Calculations on the Zn_Sn–H_i center in cassiterite (tin(IV) oxide) (C1-symmetric defect with net charge -1) with RPBE at r2SCAN's lattice yield a H–O bond length at the defect of 0.986 angstrom and a H···O distance from the defect H atom to the nearest acceptor it points toward of 2.019 angstrom.